Simulation summary

[PBEsol] Po₂Te₃ [P3₁21]: shear modulus = 22 GPa, Young's modulus = 56 GPa
[PBEsol] Sc₃Pd₂AuSiSb₂ [Imm2]: shear modulus = 50 GPa, Young's modulus = 131 GPa
[r²SCAN] RbGaS₂ [C2/c]: shear modulus = 17 GPa, Young's modulus = 44 GPa
[r²SCAN] Ta₅W₄B₂ [Cmmm]: shear modulus = 139 GPa, Young's modulus = 357 GPa